Simulation summary

crystal, case, method, remark, nuclear quadrupole coupling constant C_Q of ¹⁷O [MHz]
"a-InGaZnO₄ (low density, 5.24 g/cc)", "O atom (bonded to 1 In and 2 Ga; 3.36 Å from the defect) at an O vacancy holding one H (charge -1; as H on metal; the missing O was bonded to 2 In, 1 Ga and 1 Zn; nearest metals Zn at 1.8 Å, Ga at 1.9 Å, In at 2.0 Å, In at 2.6 Å and In at 3.8 Å)", HSE06 on r²SCAN geometries, "such values missed their lab check; a learned potential made the glass; it may ionize in a larger cell; metals trap two of the electrons, and in HSE06 such forms are almost never as stable as charge +1", 6.12